{"compound": "CNH on the (10-11) surface of ruthenium", "method": "rev-vdW-DF2", "Bader net charge Q_ads [e]": -0.71, "work function shift on adsorption at 1 adsorbate per 0.93 nm² [eV]": -0.47, "highest harmonic vibrational frequency of the adsorbate [1/cm]": 3400}
{"compound": "cyclo[C(O)CCHCHCHCCH2CH2] adsorbed on Rh(211)", "method": "rev-vdW-DF2", "Bader net charge Q_ads [e]": -0.68, "work function shift on adsorption at 1 adsorbate per 1.07 nm² [eV]": -0.97, "highest harmonic vibrational frequency of the adsorbate [1/cm]": 3048}
{"compound": "OH on Ir(111) in the presence of preadsorbed EtCp (1.9 ligands/nm²)", "system": "1.61 nm² cell", "method": "rev-vdW-DF2", "Bader net charge Q_ads [e]": -0.47, "adsorption-induced work function shift Δφ [eV]": 0.05, "highest harmonic vibrational frequency of the adsorbate [1/cm]": 3617}
{"compound": "cyclo-C(CHC)CHCHCHCH adsorbed on Mo(110)", "method": "rev-vdW-DF2", "Bader net charge Q_ads [e]": -1.87, "work function shift on adsorption at 1 adsorbate per 1.12 nm² [eV]": -0.59, "highest harmonic vibrational frequency of the adsorbate [1/cm]": 3081}